[LAK on r2SCAN geometries] amorphous phase of InGaZnO4 (3 K/ps quench), O atom (neighbours Zn at 1.85 Å (which has 4 O), Ga at 1.91 Å (5 O), In at 2.21 Å (6 O); 2.18 Å from the defect) at an O vacancy holding one H (charge +1; as H on metal; the missing O was bonded to 1 In, 1 Ga and 2 Zn; nearest metals Ga at 1.9 Å, Zn at 2.1 Å, Zn at 2.5 Å, In at 2.6 Å and Ga at 3.5 Å) (remark: such values missed their lab check; a learned potential made the glass): ¹⁷O C_Q = -2.44 MHz, asymmetry parameter of the nuclear quadrupole interaction = 0.41
[r2SCAN-D4//ωB97X-D3(BJ)] reaction Rh(CH2CHCH2)3(g) + SiH4(g) → Rh(CH2CHCH2)2(SiH3)(g) + CH3CHCH2(g) (remark: not checked against measurements; part of the path wasn't followed, so the barrier may be higher): ΔH‡(298 K) relative to separated reactants on the singlet surface = 50.8 kJ/mol
[DD-PBE0 on HSE06 geometries] alpha-Al2O3 in R-3c, La on Al's site, charge +2, spin 1, about C1 symmetry, nucleus: Al with 6 O at 1.84 to 1.98 Å, 1.88 Å from the atom with the most spin (remark: the isotropic part lacks core polarization): a_iso(²⁷Al) = -6.96 MHz, ²⁷Al anisotropic hyperfine constant b (A∥ = a + 2b) = 0.39 MHz
[RPBE ΔSCF on r2SCAN+rVV10 geometries] pristine (010) facet of Pnma NiSi (smallest lattice constant b), surface Ni atom (bonded to 4 Si, and to Cl of the adsorbate; 0.2 Å above the adsorbate-free surface's top heavy atom) beside reacted GaCl3 (split into Cl2Ga (on Ni and Si) and Cl (on Si)), coverage 0.89 per nm² (remark: its lab check passed, but had no case like this; the thin slab distorts; the surface is metastable, as it has a lower form; its calibration, in a metal, may not carry over; other products may be lower): Ni 2p3/2 core-level binding energy relative to E_F (calibrated against one experimental peak) = 852.79 eV
[rev-vdW-DF2//r2SCAN+rVV10] Si0.5Ge0.5(100) (2×1) reconstruction with one H on each atom of the dimers, etch step (*Ge)GeH3 + H(g) → *Ge• + GeH4(g) (H• breaking the last Ge-Ge back bond; once the site has reacted with 2 H2), 1.22 nm² cell (remark: r2SCAN+rVV10 missed its lab check on barriers; its electronic state is in doubt; no saddle was found; one random arrangement of the alloy; semilocal DFT tends to lower or remove radicals' barriers): overall activation barrier including product desorption (maximum energy increase from any state to a subsequent one) = 0.24 eV
[ωB97M-V/SMD//B3LYP-D4] aqueous cleavage of the Si-O bond of SiF2-O in the ring SiF2O(SiH2O)3 (a cluster model of SiO2) by water, 3 further explicit waters, in pure water, associative path (remark: this method missed its lab check): G_rel of the reactant complex (RC) at 25 °C, with the infinitely separated reactants set to zero = 17.3 kJ/mol, Gibbs free energy of the first transition state (Si-O bond formation) relative to the separated reactants at 25 °C = 30.1 kJ/mol, free-energy difference at 25 °C (first intermediate, an adduct, minus separated reactants) = 16.4 kJ/mol, ΔG of TS2 vs. separated reactants (H transfer, 25 °C) = 17.9 kJ/mol, Gibbs free energy change from the separated reactants to the second intermediate, an adduct, at 25 °C = 15.6 kJ/mol, Gibbs free energy of TS3 (Si-O bond cleavage and H transfer) relative to the separated reactants at 25 °C = 45.4 kJ/mol
[PBEsol] clean Si(001)-2×1, band of the symmetric Si-Cl stretch of Cl bonded to Si (mixed with the Si-Si stretch of SiH bonded to two Cl and Si; one mode per cell) at the reacting site after the step SiH2Cl2(g) → SiHCl2* + H* (at the two atoms of one dimer (bare Si and bare Si)), 2.4 nm² cell (remark: not checked against measurements; the product may have lower forms): IR intensity per cell with the field normal to the surface = 25 km/mol
[rev-vdW-DF2 on rescaled r2SCAN+rVV10 geometries] C in P63/mmc, cleavage on the (10-10) plane, graphitic structure, a cut that shares one atomic plane's atoms between the two sides (remark: not checked against measurements; may depend on the slab's thickness): relaxed work of separation W_sep in the 1×1 surface cell (both surfaces combined) = 6.04 J m⁻²